According to HSE06, the gold-chromium pair (Au_Si–Cr_i) in elemental silicon (charge -1, spin 2, about Cs symmetry, nucleus: Au with 4 Si at 2.32 to 2.48 Å and 1 Cr at 2.59 Å, part of the defect, 2.59 Å from the atom with the most spin) (remark: transition-metal guests' couplings missed their lab check; sensitive to the k-mesh; rough, as it's sensitive to the k-mesh) has an isotropic hyperfine parameter a for ¹⁹⁷Au of 8.41 MHz and a b(¹⁹⁷Au) (A∥ = A_iso + 2b) of -2.83 MHz.